Task: estimate the transition-state theory on r2SCAN+rVV10 result for H2 adsorbed on amorphous Al2O3 with 7.2 OH per nm², carrying the product of O-H* + Ru(EtCp)2 → O-Ru(EtCp)* + EtCpH (1.11 nm² cell, gas at 10 Pa) (remark: not checked against measurements; one patch of a glass that a learned potential made; the adsorbed molecule has a nearly broken bond; the slab has a lower form).
Answer: log10 of the equilibrium fractional coverage by the intact molecule, ignoring reactions (250 °C) -9.3

Task: estimate the transition-state theory on rev-vdW-DF2//r2SCAN+rVV10 result for butyl(dimethylamino)dimethylsilane adsorbed on methylated amorphous SiO2 as a model for SiOCH, with 2.8 Si–CH3 nm⁻² and 1.4 OH nm⁻² (surface cell area 1.45 nm², p = 10 Pa) (remark: not checked against measurements; one patch of a glass that a learned potential made; the slab may have a lower form).
Answer: log10 of the equilibrium fractional coverage by the intact molecule, ignoring reactions (250 °C) -6.0

Task: estimate the transition-state theory on optB88-vdW//r2SCAN+rVV10 result for (cyclopentadienyl)trimethoxohafnium adsorbed on a full inhibitor layer of (dimethylamino)trimethylsilane (bound by SiMe3(NMe2) → SiC5H14N* + ½ H2; 1.9 per nm²) on clean ruthenium (0001) surface (surface cell area 1.57 nm², p = 10 Pa) (remark: not checked against measurements; with estimated vibrations).
Answer: log10 of the equilibrium fractional coverage by the intact molecule, ignoring reactions (250 °C) -8.4

Q: What does transition-state theory on rev-vdW-DF2//r2SCAN+rVV10 give for Mo(CO)6 adsorbed on a full inhibitor layer of hexafluoroacetylacetone (enol) (bound by Hhfac + NH2* → C5HO2F6* + NH3; 1.7 per nm²), less one molecule per cell, on amorphous Si3N4 with 4.3×10¹⁴ cm⁻² NH2 and 4.3×10¹⁴ cm⁻² NH (surface cell area 1.16 nm², p = 10 Pa) (remark: not checked against measurements; one patch of a glass that a learned potential made; the slab has a lower form; with estimated vibrations)?
A: The log10 of the equilibrium fractional coverage by the intact molecule, ignoring reactions (250 °C) is -8.0.

Task: estimate the transition-state theory on r2SCAN+rVV10 result for MoCl5 adsorbed on a full inhibitor layer of diethyl sulfide (bound by Et2S → C2H5S* + C2H5*; 2.7 per nm²) on clean tungsten (110) surface (surface cell area 1.48 nm², p = 10 Pa) (remark: not checked against measurements; the inhibitors move aside, over an unknown barrier; with estimated vibrations).
Answer: log10 of the equilibrium fractional coverage by the intact molecule, ignoring reactions (400 °C) 0.0

Q: What does transition-state theory on r2SCAN+rVV10 give for HfCl4 adsorbed on a full inhibitor layer of trimethoxy(propyl)silane (bound by Si(nPr)(OMe)3 + H* → SiC5H13O2* + CH4O; 2.5 per nm²) on amorphous HfO2 with 6.7 OH/nm² (surface cell area 1.19 nm², p = 10 Pa) (remark: not checked against measurements; it binds more strongly between the inhibitors; one patch of a glass that a learned potential made; rates may be too high at low temperature; with estimated vibrations)?
A: The log10 of the equilibrium fractional coverage by the intact molecule, ignoring reactions (250 °C) is -3.7.

Task: estimate the transition-state theory on r2SCAN+rVV10 result for tricarbonyl(cycloheptatriene)molybdenum adsorbed on a full inhibitor layer of butanethiol (bound by BuSH → C4H9S* + ½ H2; 5.6 per nm²), less one molecule per cell, on clean TiN(100) surface (surface cell area 1.78 nm², p = 10 Pa) (remark: not checked against measurements; the reference layer relaxed to a lower form; with estimated vibrations).
Answer: log10 of the equilibrium fractional coverage by the intact molecule, ignoring reactions (250 °C) -9.3